Compound	Theory	Thin-film extinction coefficient (k) at λ = 193 nm	Real part of the film's complex refractive index at 193 nm
D022 TaNi<sub>3</sub>	r²SCAN, with independent particles	2.39	1.11